compound  symmetry  functional  crystallographic density Dx [g/cm3]  cohesive energy [eV per atom]
Br₄CdCs₂  P2₁/m, monoclinic  r2SCAN+rVV10  4.25  2.90